First-principles data

- bis(1-dimethylamino-2-methyl-2-propoxo)tin adsorbed on α-cristobalite SiO2(101) with 4.9 single silanols per nm², coverage 0.61 per nm², intact: HSE06-D3//r2SCAN+rVV10 (remark: the same calculation in r2SCAN+rVV10 missed its lab check; partly dissociated, with a bond stretched by over 18%) adsorption energy (negative if bound) -1.57 eV